Calculated properties

FeLaSe3 (Pnma, no. 62) by PBEsol => net moment 0.5 μB per atom
AlAu10Ca2Ga (P-4m2, no. 115) by LDA (remark: doubtful: it includes the strain energy of another functional's geometry) => energy of formation -0.5 eV per atom
HfMo2Si4Zr3 (Imma, no. 74) by PBEsol => energy of formation -0.9 eV per atom
Pt2Si2TiW (P2_1/m, no. 11) by r2SCAN => theoretical band gap 0.0 eV
ZrPtIn (P-62m) by PBEsol => lattice constant a 7.425 Å, lattice constant c 3.605 Å, density 11.61 g/cm³, mean distance to the nearest neighbour 2.774 Å
SSeTeZn3 (Imm2, no. 44), uniaxial [010] strain of +1.5% by HSE06@PBE => theoretical smallest direct gap 1.942 eV
Cl6PtS2 (P-1, no. 2) by LDA (remark: doubtful) => mean electron mass 0.73 electron masses
CsNa2P (R3m, no. 160) by PET-MAD-S 1.6 (machine-learned potential) => energy of formation -0.4 eV per atom
F5PdTl2 (P4/mmm, no. 123) by vdW-DF-cx (remark: doubtful: it includes the strain energy of another functional's geometry) => energy of formation -1.7 eV per atom
FeIn5Y (P4/mmm, no. 123) by PBEsol (remark: not the ground state) => volume 22 Å³ per atom
F6NO2Pd (Cmmm, no. 65) by rev-vdW-DF2 => density of states within about 0.2 eV of the Fermi level 0.672 states/eV per atom, spin polarisation near the Fermi level -61.16 %, largest spin moment on one atom 0.366 μB
Fe2Ir5 (Immm) by PBEsol (remark: not the ground state) => density 19.25 g/cm³, mean distance to the nearest neighbour 2.621 Å, lattice constant a 2.675 Å, lattice constant b 3.721 Å, lattice constant c 18.59 Å, mean distance from the Ir site to its 12 nearest neighbours 2.657 Å
NbZrW2C4 (P2/m) by PET-OMAD-S (machine-learned potential) => volume 11 Å³ per atom
BaMgAu (P-62m), -1.5% uniaxial strain along [11-20] by PBEsol => volume 28 Å³ per atom
HfS6SnV (P3m1, no. 156), magnetic moments reversed on every other (10-10) plane by LDA (remark: doubtful: it includes the strain energy of another functional's geometry) => energy relative to the ferromagnetic start 75.02 meV per V atom
Se3Sn4Ta4Te (I4mm, no. 107), (001) in-plane biaxial strain of +2%, no out-of-plane cell relaxation by rVV10 => density of states within about 0.4 eV of the Fermi level 0.424 states/eV per atom, mean in-plane stress, positive in tension 2.881 GPa